Calculated properties

Sn₂Pb₄S₃Te₃ (P3m1), Al-for-Sn substitution (next to 3 S and 3 Te), 1 in 6 / AM05 (remark: doubtful: it includes the strain energy of another functional's geometry) / substitution energy: 0.10 eV
MAX-phase GaTa₂C, La-for-Ta substitution, 1 in 16 / HSE06 / substitution energy: 2.68 eV